We ran r2SCAN on ZnIn2Ga8 (P4/mmm) and found that its bulk modulus is 49 GPa.